Task: estimate the HSE06 result for RbCdSb (P63/mmc).
Answer: calculated minimum direct band gap 0.75 eV, calculated Eg (with SOC) 0.53 eV and calculated lowest direct energy gap with spin–orbit effects 0.53 eV